First-principles data

interstitial H near the interface of SiO2 on relaxed Si0.5Ge0.5(001), 0.3 Å into the Si0.5Ge0.5 from interface 1, bonded to 2 Si at charge +1, bonded to 1 Si at charge -1 by HISS (remark: one site in one model; a metastable level in HSE06; the same calculation in HSE06 missed its lab check) -> transition level above valence band of Si0.5Ge0.5 (+1/0) 0.95 eV, transition level above valence band of Si0.5Ge0.5 (0/-1) 0.62 eV